Calculated properties

Calculations on the gas-phase reaction NH3 + Si(OCH3)(OSiH3)3 → CH3OH + Si(NH2)(OSiH3)3 (second reactant: a molecular model of a methoxy group; surface modeled: silica) with ωB97M-V//ωB97X-D3(BJ) (remark: not checked against measurements) yield an enthalpy of reaction at 298 K of 48.2 kJ mol⁻¹, a reaction Gibbs energy ΔrG at 100 °C and 1 bar of 42.6 kJ mol⁻¹, a reaction Gibbs energy ΔrG at 200 °C and 1 bar of 40.1 kJ mol⁻¹, a reaction Gibbs energy ΔrG at 300 °C and 1 bar of 37.4 kJ mol⁻¹ and a reaction Gibbs energy ΔrG at 400 °C and 1 bar of 34.6 kJ mol⁻¹.
Calculations on the gas-phase protolysis Ir(MeCp)(chd) + HCOOH → Ir(HCOO)(chd) + MeCpH (MeCpH: 1-methylcyclopentadiene, chd: 1,3-cyclohexadiene) with PW6B95-D3(BJ)//ωB97X-D3(BJ) (remark: the same calculation in ωB97M-V missed its lab check on transition metals' reaction enthalpies) yield an enthalpy of reaction at 298 K of 121.5 kJ mol⁻¹.
With rev-vdW-DF2//PBE0-D3(BJ), we obtain for the gas-phase reaction C2H2 → CHC + H a reaction enthalpy at 298 K of 561.7 kJ mol⁻¹.
With PW6B95-D3(BJ)//ωB97X-D3(BJ), we obtain for the gas-phase ligand exchange Ru(CH3)Cp(CO)2 + BH3 → RuHCp(CO)2 + BH2CH3 (remark: not checked against measurements) an enthalpy of reaction at 298 K of -84.3 kJ mol⁻¹.
Calculations on the gas-phase reaction TiF4 → TiF3 + F with PBE0-D3(BJ) yield a reaction enthalpy at 298 K of 543.2 kJ mol⁻¹ and a reaction entropy ΔS at T = 298 K and p = 1 bar of 153 J/(mol K).
Calculations on the gas-phase reaction AlCl3 + CH3OH → Al(CH3O)Cl2 + HCl with ωB97M-V//ωB97X-D3(BJ) yield an enthalpy of reaction at 298 K of 13.9 kJ mol⁻¹, a reaction Gibbs energy ΔrG at 100 °C and 1 bar of 15.0 kJ mol⁻¹, a reaction Gibbs energy ΔrG at 200 °C and 1 bar of 15.7 kJ mol⁻¹, a reaction Gibbs energy ΔrG at 300 °C and 1 bar of 16.4 kJ mol⁻¹ and a reaction Gibbs energy ΔrG at 400 °C and 1 bar of 17.1 kJ mol⁻¹.
Calculations on the gas-phase reaction Al(CH3)F2 → AlF + CH3F with ωB97M-V//PBE0-D3(BJ) (remark: not checked against measurements) yield a reaction enthalpy at 298 K of 323.6 kJ mol⁻¹.
Calculations on the gas-phase reaction MoO2Br2 + SiF(OH)(OSiH3)2 → MoO(OSiF(OSiH3)2)(OH)Br2 (second reactant: a molecular model of a silanol beside a fluoride; surface modeled: silica) with PBE0-D3(BJ)//ωB97X-D3(BJ) (remark: not checked against measurements) yield an enthalpy of reaction at 298 K of -24.8 kJ mol⁻¹.
With r2SCAN-D4//ωB97X-D3(BJ), we obtain for the gas-phase abstraction WH2Cp2 + NH2 → WHCp2 + NH3 (remark: the same calculation in ωB97M-V missed its lab check on transition metals' reaction enthalpies; strong spin-orbit coupling is left out) an enthalpy of reaction at 298 K of -129.1 kJ mol⁻¹.
With ωB97M-V//ωB97X-D3(BJ), we obtain for the gas-phase reaction AlH(CH3)2 + HI → AlH(CH3)I + CH4 an enthalpy of reaction at 298 K of -154.2 kJ mol⁻¹, a reaction Gibbs energy ΔrG at 100 °C and 1 bar of -151.1 kJ mol⁻¹, a reaction Gibbs energy ΔrG at 200 °C and 1 bar of -150.4 kJ mol⁻¹, a reaction Gibbs energy ΔrG at 300 °C and 1 bar of -149.5 kJ mol⁻¹ and a reaction Gibbs energy ΔrG at 400 °C and 1 bar of -148.4 kJ mol⁻¹.
Calculations on the gas-phase reaction cyclo[CH(CH3)CH2CH2CH2CH2CH2] → cyclo[C(CH3)CH2CH2CH2CH2CH2] + H with ωB97M-V//PBE0-D3(BJ) (remark: not checked against measurements) yield a reaction enthalpy at 298 K of 403.9 kJ mol⁻¹.
With r2SCAN+rVV10//PBE0-D3(BJ), we obtain for the gas-phase reaction AlH(CH3)I → AlH(CH3) + I (remark: not checked against measurements) a reaction enthalpy at 298 K of 348.8 kJ mol⁻¹.
Calculations on the ligand-exchange pathway from Si(OCH3)4 + AlH3 to SiH(OCH3)3 + AlH2(CH3O) in the gas phase with r2SCAN-D4//ωB97X-D3(BJ) (remark: not checked against measurements) yield an enthalpy of reaction at 298 K of -18.0 kJ mol⁻¹.
With r2SCAN-D4//ωB97X-D3(BJ), we obtain for the ligand-exchange pathway from Zn(CH3)2 + AlH3 to ZnH(CH3) + AlH2(CH3) in the gas phase (remark: not checked against measurements) an enthalpy of reaction at 298 K of -18.9 kJ mol⁻¹.
Calculations on the gas-phase reaction CH3NC(CH3)NCO → CH3NC(CH3)N + CO with ωB97M-V//PBE0-D3(BJ) in PySCF (remark: not checked against measurements; unsure, as CCSD(T) disagrees; a species has a lower, rearranged form) yield a reaction enthalpy at 298 K of 305.1 kJ mol⁻¹.
With CCSD(T)//ωB97X-D3(BJ), we obtain for the formation of Ti(SiH2Br)Br3 from TiBr4 and SiH2 via gas-phase insertion (remark: the same calculation in ωB97M-V missed its lab check on transition metals' reaction enthalpies) an enthalpy of reaction at 298 K of -151.3 kJ mol⁻¹.